First-principles data

| Compound | Symmetry | System | Functional | Remark | Result |
|---|---|---|---|---|---|
| amorphous mixed oxide of indium, gallium and zinc in the atomic proportions 2:1:1 | - | O atom (of a hydroxyl; neighbours Zn at 1.91 Å (which has 4 O), Zn at 2.00 Å (3 O); H at 0.979 Å; 0.98 Å from the defect) at interstitial H (charge -1; as a hydroxyl; nearest metals Zn at 2.5 Å, Zn at 2.6 Å, In at 2.6 Å, In at 2.8 Å and Ga at 2.8 Å) | LAK on r2SCAN geometries | such values missed their lab check; a learned potential made the glass; metals trap two of the electrons, and in HSE06 such forms are almost never as stable as charge +1; includes a lasting rearrangement of the glass | quadrupole coupling C_Q of ¹⁷O -6.09 MHz; field-gradient asymmetry η 0.58 |
| B2 ScAl | Pm-3m | r2SCAN structure | PBEsol + Boltzmann transport with a constant mean free path | not checked against measurements | transverse orbital magnetoresistance Δρ/ρ (averaged over three axes, with field times mean free path at 100 T nm) 0.30 %; transverse orbital magnetoresistance Δρ/ρ (averaged over three axes, with field times mean free path at 1000 T nm) 27 %; longitudinal orbital magnetoresistance Δρ/ρ (averaged over three axes, with field times mean free path at 100 T nm) 0.008 %; longitudinal orbital magnetoresistance Δρ/ρ (averaged over three axes, with field times mean free path at 1000 T nm) 0.17 % |
| reaction SnCl(NH2)(g) + e⁻ → Sn(NH2)⁺(g) + Cl(g) + 2e⁻ | - | - | PBE0-D3(BJ)//ωB97X-D3(BJ) | not checked against measurements | thermochemical threshold energy at 0 K 10.72 eV |
| third transition state in the aqueous cleavage of the Ge-O bond of Ge(OH)2F-OSiH3 (a cluster model of SiGe's oxide) by water | - | 3 further explicit waters, in pure water, associative path; at this point: H transfer | B3LYP-D4/C-PCM | - | Ge-O distance (bond to the leaving group) 1.945 Å; magnitude of the imaginary frequency 514 cm-1 |
| SrAl2Ge2 | P-3m1 | structure optimized with r2SCAN | r2SCAN + Boltzmann transport with a constant relaxation time | this method missed its lab check on Hall coefficients for a constant mean free path; its Fermi surface is small, so slight doping could change this greatly; it has a gap, or nearly one, in some functional, so may be no metal; the mean Hall coefficient's sign depends on the scattering that is assumed; so anisotropic that a polycrystal's value can lie far from the mean | ordinary weak-field Hall coefficient at 295 K (negative if electron-like) (field along a) 50.6 ×10⁻¹⁰ m³/C; ordinary weak-field Hall coefficient at 295 K (negative if electron-like) (field along c) 96.7 ×10⁻¹⁰ m³/C; ordinary weak-field Hall coefficient at 295 K (negative if electron-like) (averaged over directions) 66.0 ×10⁻¹⁰ m³/C |
| silicon (Si) | Fd-3m | nickel interstitial at the Lomer edge dislocation, Burgers vector 1/2⟨110⟩, line along ⟨110⟩, glide plane (001), core structure: 5/7 ring, one defect per 15.4 Å of line | DFT-r2SCAN | the crystal between the cell's cores is strongly sheared | distance from Ni to its nearest atom (at the core, charge 0) 2.27 Å; Löwdin charge of Ni (at the core, charge 0) 0.48 e; distance of its best site from the core's centre (charge 0) 2.7 Å; excess Voronoi volume of its best site in the clean core (charge 0) 12.8 % |
| gaseous TaO(NH2)3⁺ | - | doublet, cation of: triamidooxotantalum | ωB97X-D3(BJ) | - | Ta-O distance 1.698 Å; shortest Ta-N distance (center to ligand) 1.962 Å; longest Ta-N distance (center to ligand) 2.180 Å; smallest N-Ta-N angle 106 degrees; largest N-Ta-N angle 119 degrees; smallest N-Ta-O angle 102 degrees |
| 3C-silicon carbide | - | nitrogen atom occupying a carbon lattice site, 1E20 defects/cc, defect charge +1, free-carrier scattering off | HSE06 (partly with r2SCAN force constants) + T-matrix and Boltzmann transport | the same calculation in r2SCAN missed its lab check on dopants that give free carriers; the change in the bonds probably reaches beyond the atoms calculated | lattice thermal conductivity at 300 K (with only the defect's mass change) 539 W/(m K) |
| the gas-phase ligand exchange In(CH3)3 + BCl3 → In(CH3)2Cl + BCl2CH3 | - | - | ωB97X-D3(BJ) | - | In-C distance (reacting bond in the first reactant) 2.15 Å; In-C Mayer bond order (reacting bond in the first reactant) 1.03; Hirshfeld charge on the In in the first reactant 0.60 e; B-Cl distance (reacting bond in the second reactant) 1.74 Å; B-Cl Mayer bond order (reacting bond in the second reactant) 1.33; Hirshfeld charge on the B in the second reactant 0.16 e |
| α-cristobalite SiO2(101) terminated by 4.9 non-geminal single silanol groups per nm² | - | reaction O-SiMe2(NMe2)* + iPrOH → O-SiMe2(OiPr)* + HNMe2 (co-reactant's ligand exchange; following O-H* + SiMe2(NMe2)2 → O-SiMe2(NMe2)* + HNMe2; the grafted Si is bonded to one O of the surface), 1.63 nm² supercell | ωB97M-V//r2SCAN+rVV10 with a CCSD(T) cluster correction | r2SCAN+rVV10 missed its lab check on barriers; a higher saddle may lie on the way | activation barrier (from the adsorbed state) 1.41 eV; transition-state energy (relative to the separated reactants) 0.50 eV; reverse barrier (from the adsorbed products) 1.36 eV |
| hydroxylated monoclinic HfO2(-111) surface (2.3 terminal OH/nm², 2.3 bridging OH/nm²) | - | surface Hf atom (bonded to 6 O, and to N of the adsorbate; 1.8 Å below the adsorbate-free surface's top heavy atom) beside intact adsorbed NMe3, coverage 0.76 × 10¹⁴ cm⁻² | r2SCAN ΔSCF on r2SCAN+rVV10 geometries | its lab check passed, but had no case like this; less sure for a transition metal in a compound | core-level Hf 4f7/2 binding-energy shift (relative to the substrate's own line) -0.14 eV; initial-state part of the Hf 4f7/2 shift (relative to the substrate's own line) -0.18 eV; final-state (screening) part of the Hf 4f7/2 shift (relative to the substrate's own line) 0.04 eV |
| 2H-aluminum nitride | - | mercury atom occupying an aluminum lattice site, lowest-energy configuration for each charge state | DFT-HSE06 | not checked against measurements | relaxation volume (charge 0) 11.0 Å³; slope of the formation energy with tensile biaxial strain in the (001) plane (charge 0) -253 meV/%; slope of the formation energy with tensile strain under uniaxial stress along [100] (charge 0) -90 meV/% |
| gaseous SiF⁻ | - | triplet, anion of: fluorosilylidyne radical | ωB97X-D3(BJ) | - | zero-point energy 0.041 eV; harmonic wavenumber 664 cm-1 |
| amorphous InGaZnO4 of low density (5.53 g/cm³) | - | O atom (bonded to 1 In, 2 Ga and 1 Zn; 3.66 Å from the defect) at an O vacancy (charge +2; the missing O was bonded to 2 In and 1 Ga; nearest metals In at 2.5 Å, Ga at 3.0 Å, In at 3.0 Å, Zn at 3.1 Å and In at 3.3 Å) | HSE06 on r2SCAN geometries | such values missed their lab check; a learned potential made the glass | quadrupole coupling C_Q of ¹⁷O -3.82 MHz |
| the gas-phase ion-pair formation e⁻ + PtOF → PtO⁺ + F⁻ + e⁻ | - | - | B2GP-PLYP-D3(BJ)//ωB97X-D3(BJ) | not checked against measurements; a ground state's spin is unsure | thermochemical threshold energy at 0 K 10.45 eV |
| polar o-HfO2 co-doped on the cation sublattice with Al (6.25%) and Ta (6.25%) | - | (001)-oriented film, ε = 0% (biaxial), one Hf28Al2Ta2O64 special quasirandom structure, monodomain, x1 along the long cell axis, x3 along P referenced to fluorite | DFT (LDA) | not checked against measurements | elastic constant C44 91 GPa; elastic constant C55 90 GPa; elastic constant C66 130 GPa |